Calculated properties

[GGA-PBEsol] MgPd2Ag [P4/mmm, No. 123], neutral magnesium vacancy, pure-element reservoirs, 32-atom supercell: formation energy E_f = 3.32 eV
[DFT-LDA] SrTi2Nb2O6 [P4/mmm, No. 123], neutral titanium antisite on the niobium site, pure-element reservoirs, 44-atom supercell (remark: doubtful: it includes the strain energy of another functional's geometry): formation energy E_f = -0.78 eV